First-principles data

MgAuF5 (P-1), neutral F vacancy (site 1 of 3), 28-atom cell by r²SCAN → theoretical largest gap near EF 1.670 eV, theoretical HOMO-LUMO gap 0.278 eV